First-principles data

Crystal, Space group, Case, Theory, Remark, Result
ZnCu2GeSe3Te, Cm, -, PBEsol, -, ΔE_f -0.27 eV per atom
cobalt aluminum silicide Co2AlSi, Fm-3m, -0.8% biaxial strain parallel to (110), r2SCAN, -, volume 10.7 Å^3/atom
orthorhombic AgCNS, Pnnm, "-3% equibiaxial strain in (001), other strain components zero", TM, doubtful: it relaxed to a cell whose proportions differ from the given one's by over 8%, "strain energy 10.26 meV/atom; average in-plane normal stress (+ tensile, − compressive) -3.145 GPa"
GaIn2AsSb2, P-4m2, -, PBEsol, -, frequency of the lowest Γ-point optical mode (negative values denote imaginary frequencies) 32.11 1/cm
ordered Mg0.5Zn0.5Te, I-42d, +1% biaxial strain parallel to (110), PBEsol, without LO-TO splitting, highest optical phonon frequency at Γ 253 1/cm
calcium lead bismuth antimonide Ca3Pb6BiSb2, C2/m, fixed Ca3In6BiSb2 cell, PBEsol, -, average nearest-neighbour interatomic distance 3.188 angstrom; average distance from the Pb site to its 12 nearest neighbors 3.341 angstrom
intermetallic Zr4RhGa, I422, -, HSE06, without LO-TO splitting, highest optical phonon frequency at Γ 240 1/cm
Ga4NP2As, R3m, -, PBEsol, without LO-TO splitting, highest optical phonon frequency at Γ 581 1/cm
ordered Mg0.25Zn0.75Se, P-43m, -, r2SCAN, -, conduction-band effective mass 0.15 m_e
Al4SeS5, P1, -, PBEsol, -, volume 22.0 Å^3/atom
γ-InSe, R3m, -1.6% uniaxial strain along [11-20], r²SCAN+D3(BJ), -, strain energy 1.496 meV/atom; stress along the uniaxial loading direction (positive for tension) -1.004 GPa
AsSCl, P21/m, -, vdW-DF3-opt1, -, reciprocal of the direction-averaged inverse hole effective mass 1.224 m_e
ordered Ti3Mo0.5W0.5Co2, I4/mmm, -, PBEsol, -, frequency of the lowest Γ-point optical mode (negative values denote imaginary frequencies) 95.41 1/cm
silver zinc iodide AgZn2I5, P1, pressurized to 4.5 GPa, r2SCAN, -, frequency of the lowest Γ-point optical mode (negative values denote imaginary frequencies) 31.24 1/cm; mean high-frequency relative permittivity 5.313; long-wavelength index of refraction (isotropic average) 2.305
W2GaC, R3m, -, HISS, -, electronic density of states near the Fermi level (within about 0.2 eV) 0.443 states/eV per atom; average v_F 6.160 10⁵ m/s
Al7As2Sb5, R3m, -, r2SCAN, -, volume 27.5 Å^3/atom